Calculated properties

## ordered MoS<sub>1.5</sub>Se<sub>0.5</sub> (P-3m1, trigonal), neutral molybdenum interstitial, 36-atom cell, from the pure elements
MACE-MPA-0+D3(BJ) (machine-learned potential) results
formation energy: 2.02 eV

## GeSb2Te4, neutral Sb vacancy (site 1 of 2) in a sheet, 28-atom cell, from the pure elements
DFT (PBEsol) results
formation energy: 0.90 eV

## GeSi2N4 (I-42d), neutral Si vacancy, 28-atom cell, from the pure elements
SevenNet-0 (machine-learned potential) results
formation energy: 10.53 eV

## HfZr3O8 (I-42m), neutral Hf-on-Zr antisite (site 1 of 2), 24-atom cell, from the pure elements
DFT (PBEsol) results
remark: doubtful
formation energy: -0.29 eV

## Sn2Si3C4Ge (Cm), neutral Sn-on-Si antisite (next to 3 C), 30-atom cell, from the pure elements
PET-OMat-S (machine-learned potential) results
formation energy: 0.38 eV

## ThMn12-type Be<sub>12</sub>Ti, neutral titanium vacancy defect, 52-atom cell, Be-rich
LAK results
remark: doubtful: it includes the strain energy of another functional's geometry
formation energy: 2.56 eV

## ZrNbCN (P4/mmm, tetragonal), neutral nitrogen-on-carbon antisite defect, 32-atom cell, from the pure elements
r2SCAN+rVV10 results
remark: doubtful: it includes the strain energy of another functional's geometry
formation energy: -1.85 eV

## GeSi<sub>5</sub> (P3m1, trigonal), neutral lithium in an interstitial position, 24-atom cell, Ge-rich
WC results
remark: doubtful: it includes the strain energy of another functional's geometry
formation energy: 0.26 eV

## Hf<sub>2</sub>V<sub>2</sub>GeSi (P4mm, tetragonal), neutral silicon-on-germanium antisite defect, 24-atom cell, from the pure elements
DFT (PBEsol) results
formation energy: -0.28 eV

## ordered Ge<sub>0.25</sub>Si<sub>0.75</sub>O<sub>2</sub> (Pmmm, orthorhombic), neutral silicon vacancy defect (site 3 of 3), 36-atom cell, from the pure elements
MACE-MPA-0 (machine-learned potential) results
formation energy: 13.24 eV

## FeCo<sub>6</sub>Pt (P4/mmm, tetragonal), neutral iron vacancy defect, 32-atom cell, from the pure elements
SevenNet-0 (machine-learned potential) results
formation energy: 1.36 eV

## galena (PbS), neutral sulfur-on-lead antisite defect, 32-atom cell, Pb-rich
r2SCAN meta-GGA results
remark: doubtful: it includes the strain energy of another functional's geometry
formation energy: 4.51 eV

## BaPbZr<sub>2</sub>O<sub>6</sub> (Amm2, orthorhombic), neutral oxygen vacancy defect (6-fold site), 30-atom cell, from the pure elements
DFT-LDA results
remark: doubtful: it includes the strain energy of another functional's geometry
formation energy: 6.81 eV

## InGaAl4N6 (P3m1), neutral Al vacancy (site 2 of 4), 36-atom cell, from the pure elements
PET-OMat-S (machine-learned potential) results
remark: doubtful: the cell isn't fully relaxed
formation energy: 8.84 eV

## ilmenite-type LiTaO<sub>3</sub>, neutral lithium vacancy defect, 40-atom cell, from the pure elements
DFT (PBE) results
formation energy: 5.38 eV

## Ga<sub>3</sub>Ge<sub>2</sub> (R-3m, rhombohedral), neutral gallium vacancy defect (next to 6 Ga and 6 Ge), 35-atom cell, Ga-rich
r2SCAN meta-GGA results
remark: doubtful: it includes the strain energy of another functional's geometry
formation energy: -0.19 eV

## η2-AlCu (C2/m), neutral Cu-on-Al antisite (next to 5 Al and 6 Cu), 30-atom cell, Al-rich
DFT (PBEsol) results
remark: doubtful: it includes the strain energy of another functional's geometry
formation energy: 0.86 eV

## rutile-type SiO<sub>2</sub>, neutral oxygen vacancy defect, 24-atom cell, Si-rich
DFT-LDA results
formation energy: 2.36 eV

## ordered Cd<sub>0.5</sub>Zn<sub>0.5</sub>O (P3m1, trigonal), neutral cadmium vacancy defect, 36-atom cell, from the pure elements
DFT (PBEsol) results
formation energy: 4.65 eV

## WMoS<sub>2</sub>Se<sub>2</sub> (P3m1, trigonal), neutral molybdenum-on-selenium antisite defect (next to 3 Mo), under -1.5% of biaxial strain in the (0001) plane, 24-atom cell, from the pure elements
DFT (PBE) results
remark: doubtful: it includes the strain energy of another functional's geometry
formation energy: 4.27 eV

## AgO (P4<sub>2</sub>/mmc, tetragonal), neutral silver vacancy defect, 32-atom cell, O-rich
r2SCAN meta-GGA results
remark: doubtful: it includes the strain energy of another functional's geometry
formation energy: 1.12 eV

## ordered Sn<sub>0.6</sub>Ge<sub>0.4</sub> (Cm, monoclinic), neutral tin vacancy defect (site 2 of 6), 30-atom cell, Ge-rich
MACE-MPA-0 (machine-learned potential) results
formation energy: 0.61 eV

## trigonal Te, neutral tellurium interstitial, 27-atom cell, from the pure elements
MACE-MPA-0+D3(BJ) (machine-learned potential) results
remark: doubtful: it relaxed to a cell whose proportions differ from the given one's by over 8%
formation energy: 2.27 eV

## BeZnSe<sub>2</sub> (R3m, rhombohedral), neutral hydrogen in an interstitial position, 28-atom cell, from the pure elements
PET-OMat-S (machine-learned potential) results
formation energy: 1.69 eV

## ordered CsI<sub>0.5</sub>Br<sub>0.5</sub> (I4/mmm, tetragonal), neutral iodine-on-bromine antisite defect, under -0.8% of biaxial strain in the (001) plane, 32-atom cell, from the pure elements
DFT (PBE) results
remark: doubtful: it includes the strain energy of another functional's geometry
formation energy: 0.40 eV

## Al6P5As (P-4m2), neutral As-on-P antisite (site 3 of 3), 48-atom cell, from the pure elements
DFT (PBEsol) results
formation energy: 0.32 eV

## Pb2ZrTiO6 (Pm), neutral Ti interstitial, 30-atom cell, from the pure elements
DFT (PBEsol) results
formation energy: 1.58 eV

## TiNiSi2 (P4/mmm), neutral Ni vacancy, 32-atom cell, from the pure elements
DFT (PBEsol) results
formation energy: 1.09 eV

## BaMg<sub>4</sub>La (F-43m, cubic), neutral lanthanum interstitial, 24-atom cell, from the pure elements
DFT (PBE) results
remark: doubtful: it includes the strain energy of another functional's geometry
formation energy: 2.22 eV

## In<sub>4</sub>P<sub>2</sub>AsSb (Pmm2, orthorhombic), neutral phosphorus-on-indium antisite defect (next to 1 As, 2 P and 1 Sb), 32-atom cell, from the pure elements
DFT-LDA results
remark: doubtful: it includes the strain energy of another functional's geometry
formation energy: 2.06 eV

## NbMoS2Se2 (P3m1), neutral S vacancy (next to 3 Mo), 24-atom cell, from the pure elements
r2SCAN+D3(BJ) results
formation energy: 3.66 eV

## ScGe<sub>2</sub>SbTe<sub>5</sub> (P3m1, trigonal), neutral antimony vacancy defect, 36-atom cell, from the pure elements
rVV10 results
remark: doubtful
formation energy: 1.04 eV